Calculated properties

formula  space group  functional  bulk modulus [GPa]
Ni$_2$Mn$_6$CN  P4/mmm  PET-OMat-S (machine-learned potential)  93